We ran hybrid DFT (HSE06) on Ca2Rh3Pd (space group R-3m, #166) and found that its elastic stiffness constant C33 is 195.5 GPa, its elastic stiffness constant C44 is 55.73 GPa, its Poisson's ratio (Voigt–Reuss–Hill average) is 0.320, its speed of sound (longitudinal, polycrystalline) is 5.031 km s⁻¹, its vt (polycrystal) is 2.591 km s⁻¹ and its Debye characteristic temperature from elastic data is 330.8 K.
When NiC2N2SeS (space group Cm, #8) (+1.5% uniaxial strain along [010]) is calculated with DFT-LDA (remark: doubtful: the gap is so narrow that the bands may be crossed or inverted), the calculated bandgap energy is 0.05 eV.
When Al5As2Sb3 (space group Imm2, #44) is calculated with DFT (PBEsol), the formation energy per atom is -0.23 eV per atom.
We ran optB88-vdW on K2PdCl4 (space group P4/mmm) and found that its electron effective mass m* is 0.92 m₀.
When Lu3SeS2 (space group P-3m1, #164) is calculated with PET-OMAD-S (machine-learned potential), the formation energy per atom is -1.72 eV per atom.
When MgAl2Se4 (space group I-42m, #121) is calculated with GAM, the static dielectric constant ε0 is 8.4.
When Al7P4Sb2As (space group P1, #1) is calculated with BEEF-vdW, the V/N is 23.6 A^3/atom.
When CaSnF6 (space group P312, #149) is calculated with r2SCAN+D3(BJ), the formation energy per atom is -3.33 eV per atom.
We ran DFT (r2SCAN) on NbNi5 (space group Cmmm, #65) and found that its V/N is 11.5 A^3/atom.
We ran DFT (PBEsol) on Ca5AsP7 (space group Cm, #8) and found that its bulk modulus B is 56 GPa.
When CsKCa2As2 (space group P4mm, #99) is calculated with DFT-LDA, the formation energy per atom is -0.91 eV per atom.
When Rb2SrSnS4 (space group I-42m, #121) is calculated with hybrid DFT (HSE06), the calculated bandgap energy is 3.48 eV.
We ran HISS on TaNb3Ni2 (space group Amm2, #38) (-2.4% biaxial strain in the (100) plane, other dimensions held) and found that its calculated bandgap energy is 0.00 eV.
When Na2Ga2OSe3 (space group C2, #5) is calculated with HISS, the V/N is 22.2 A^3/atom.
We ran hybrid DFT (HSE06) on Al6P2AsSb3 (space group P3m1, #156) (-1.5% biaxial strain in the (11-20) plane) and found that its V/N is 24.6 A^3/atom.
When TiTaNb2W4 (space group C2/m, #12) is calculated with BEEF-vdW, the formation energy per atom is -0.03 eV per atom.
We ran LAK on rock-salt LaO (+1.5% biaxial strain in the (001) plane) and found that its density of states within about 0.2 eV of the Fermi energy is 0.530 states/eV per atom, its average Fermi velocity is 6.830 10⁵ m/s, its total energy per atom referenced to zero strain is 5.618 meV/atom and its mean biaxial stress (tension positive) is 3.479 GPa.
When CaPdNiP2 (space group I-4m2) (+3.6% uniaxial strain along [001]) is calculated with DFT (PBEsol), the density of states within about 0.2 eV of the Fermi energy is 0.476 states/eV per atom, the total energy per atom referenced to zero strain is 9.975 meV/atom and the uniaxial normal stress (compression negative) is 5.616 GPa.
We ran AM05 on Mg4ZnO5 (space group R-3m, #166) and found that its electron effective mass m* is 0.36 m₀.
We ran DFT (PBEsol) on TaRhZn2 (space group P4mm, #99) and found that its direction-averaged ρλ is 28.59 10⁻¹⁶ Ω m², its (ρλ)_ab is 25.43 10⁻¹⁶ Ω m², its ρ0λ along c is 38.05 10⁻¹⁶ Ω m², its Poisson's ratio (Voigt–Reuss–Hill average) is 0.322, its speed of sound (longitudinal, polycrystalline) is 4.543 km s⁻¹ and its vt (polycrystal) is 2.328 km s⁻¹.
We ran hybrid DFT (HSE06) on RuAl2 (space group Fddd) (+1.5% uniaxial strain along [010], other dimensions held) and found that its calculated smallest direct gap is 1.712 eV, its total energy per atom referenced to zero strain is 3.203 meV/atom and its uniaxial normal stress (compression negative) is 4.918 GPa.
When Ca2LaS3 (space group P-3m1) is calculated with hybrid DFT (HSE06), the formation energy per atom is -2.30 eV per atom.
We ran PET-MAD-S 1.6+D3(BJ) (machine-learned potential) on In3Bi3S2Se2Te5 (space group Cm, #8) and found that its V/N is 30.0 A^3/atom.
We ran DFT (PBEsol) on ZrGe (space group Cmcm, #63) (on the lattice of ZrSi) and found that its min. optical phonon freq. at Γ (imag. as negative) is 111.4 cm^-1.